tetragonal PbTiO3, uniaxially strained by +1.6% along [001] / DFT-PBE / mean transverse strain -0.287 %
AgTaO3 (R-3c, no. 167), uniaxially strained by +3% along [1-100] / DFT-PBEsol / mean transverse strain -1.407 %